{"formula": "BaCuSeF", "sg": "P4/nmm", "xc": "an optimally tuned hybrid (PBE-based, with a spin-orbit correction)", "theoretical excess of the least direct gap over the band gap, by the optimally tuned hybrid [eV]": 0.00}
{"formula": "GaSiTe", "sg": "R-3m", "xc": "an optimally tuned hybrid (PBE-based, with a spin-orbit correction)", "theoretical excess of the least direct gap over the band gap, by the optimally tuned hybrid [eV]": 0.67}